monoclinic Cs$_2$RbRuO$_4$ (#5) by r2SCAN => number of electrons in occupied 2p states per O atom 5.0, centre of gravity of the occupied O 2p states with respect to the top of the valence band -3.93 eV
CaP4O11 (P21/c) by r2SCAN => shear modulus of elasticity 21.8 GPa, modulus of elasticity in tension 52.9 GPa, Poisson ratio (ν) 0.21, volumetric mass density 2.32 g/cm3, bulk modulus of elasticity 27.4 GPa, A^U 0.97
Eu6CrSi2S14 (P3) by r2SCAN => number of electrons in occupied 5d states per Eu atom 1.7, number of electrons in occupied 4f states per Eu atom 6.5, E$_F$-referenced center of mass of the occupied Eu 4f partial DOS -0.76 eV, number of electrons in occupied 3d states per Cr atom 4.7, E$_F$-referenced center of mass of the occupied Cr 3d partial DOS -2.08 eV, number of electrons in occupied 3p states per Si atom 2.1
monoclinic KMgInCl$_4$ (#11) by r²SCAN+rVV10 => m*$_{DOS}$ (electrons) 1.2 m_0, effective density of states in the conduction band at 300 K 3.4e+19 per cm³, energy separation to the next conduction band 0.00 eV, m$_h$ 2.0 m_0, m$_{dh}$* 3.3 m_0, effective density of states in the valence band at 300 K 1.5e+20 per cm³
triclinic C$_{18}$H$_{20}$N$_2$S$_2$ (#2) by r²SCAN+rVV10 => ⟨V$_{Bader}$⟩(C) 10.0 Å^3, ⟨V$_{Bader}$⟩(H) 6.3 Å^3, ⟨V$_{Bader}$⟩(N) 15.4 Å^3, ⟨V$_{Bader}$⟩(S) 25.8 Å^3
ZnMoF5 (C2/c) by r²SCAN+U => calculated direct-gap volume deformation potential a$_V$ -1.56 eV, d ln μ/d ln V of the magnetic moment μ 0.04, bulk modulus of elasticity 60.2 GPa
Pd3CuZn (Cmcm) by r2SCAN => number of electrons in occupied 4d states per Pd atom 9.5, E$_F$-referenced center of mass of the occupied Pd 4d partial DOS -2.56 eV, number of electrons in occupied 3d states per Cu atom 9.8, E$_F$-referenced center of mass of the occupied Cu 3d partial DOS -2.19 eV, number of electrons in occupied 3d states per Zn atom 10, E$_F$-referenced center of mass of the occupied Zn 3d partial DOS -7.01 eV
RbLiHg2F8 (P-1) by HSE06 => calculated E$_g$ (direct) 2.36 eV, calculated E$_g$ (with SOC) 2.19 eV
FeI3Cl4 (Imm2) by r²SCAN+U+rVV10 shifted to the HSE06 gap => long-wavelength limit of the optical refractive index n$_∞$ 2.10, high-frequency dielectric constant ε$_∞$ 4.42, index of refraction at 589 nm 2.36, long-wavelength Δn 0.516, birefringence (λ = 589 nm) 0.752, lowest photon energy with direct absorption coefficient α$_{dir}$ ≥ 1 μm⁻¹ 2.44 eV
triclinic C$_{20}$H$_{20}$AsF$_6$O$_4$S$_8$ (#2) by r²SCAN+rVV10 => Fermi-level DOS projected onto C 2p orbitals (per eV per C atom) 0.066, Fermi-level DOS projected onto H 1s orbitals (per eV per H atom) 0.001, Fermi-level DOS projected onto As 4s orbitals (per eV per As atom) 0.00, Fermi-level DOS projected onto As 4p orbitals (per eV per As atom) 0.00, Fermi-level DOS projected onto O 2p orbitals (per eV per O atom) 0.047, Fermi-level DOS projected onto S 3p orbitals (per eV per S atom) 0.24
tetragonal CrVAsO$_6$ (#102) by r²SCAN+U => m*$_{DOS}$ (electrons) 4.6 m_0, effective density of states in the conduction band at 300 K 2.5e+20 per cm³, ΔE to next CB (same spin) 0.46 eV, m$_h$ 3.0 m_0, m$_{dh}$* 4.4 m_0, effective density of states in the valence band at 300 K 2.3e+20 per cm³
monoclinic Ca$_3$La$_2$Pd$_4$ (#14) by r2SCAN => d$_{NN}$(Pd–Pd) 2.77 Å, Ca–Pd nearest-neighbor distance 2.92 Å, La–Pd nearest-neighbor distance 3.03 Å